r2SCAN gives a Ga(In) center in indium phosphide (uncharged) a shortest Ga–P distance around Ga (×4) of 2.41 Å and a Ga–P stretching force constant for the 4 nearest P neighbors of 4.8 eV/Å².